Simulation summary

compound, space group, system, method, remark, result
Cu2 K1 Na1 Te2 (112̄0) surface, P3̄m1, film thickness 11.0 Å, HISS, doubtful: it includes the strain energy of another functional's geometry, surface energy 0.4 J m-2
Ag4 As3 Sb1 Se8, R3̄m, -, r2SCAN meta-GGA, -, mean atomic volume 22 Å³/atom
Zn8SSe7, R3m, "neutral S-on-Se antisite (site 7 of 7), 48-atom cell, from the pure elements", SevenNet-0+D3(BJ) (machine-learned potential), -, defect formation energy -0.3 eV
ordered Sr₀.₇Ca₀.₃ (100) surface, P1̄, film thickness 11.1 Å, HSE06 hybrid DFT, doubtful, density of electronic states g(E) within roughly 0.2 eV on either side of the Fermi level 1.125 states/eV per atom
O4 Ta1 V1 (010) surface, P2₁/c, film thickness 4.7 Å, r2SCAN meta-GGA, -, EA 4.8 eV
ordered Ge₀.₆₂₅Si₀.₃₇₅, Amm2, "substitutional Sb impurity at the Ge site (SbGe) (site 3 of 4), 1/20 substitution", r2SCAN meta-GGA, -, unit-cell parameter a 3.964 Å; b-axis lattice constant 7.918 Å; unit-cell parameter c 11.21 Å; ⟨d⟩ from the doped site to its 4 NNs 2.600 Å; lattice volume change on a per-atom basis 1.388 %
Au1 Ca2 Zn3, Cm, -, DFT-LDA, -, computed band gap 0.0 eV
Al7 As4 Ga1 Sb4, R3m, "neutral Ga antisite on the Al site (GaAl) (site 6 of 7), 48-atom cell, μi = μi(pure element)", r2SCAN meta-GGA, -, defect formation energy 0.1 eV
VPtPd6, P4/mmm, -, DFT (PBEsol), -, computed band gap 0.0 eV
Co2 Ni1 Ta1 (100) surface, I4̄m2, film thickness 3.6 Å, PBEsol+SOC, -, computed band gap 0.0 eV
Au1 K1 Se1, Cmcm, "substitutional Hg impurity at the Au site (HgAu), 1/8 substitution", r²SCAN+rVV10, -, substitutional energy 1.0 eV
Ag1 Cu3 Hf1 In4 Mg4 Zr3, R3m, -, r2SCAN meta-GGA, -, mean atomic volume 19 Å³/atom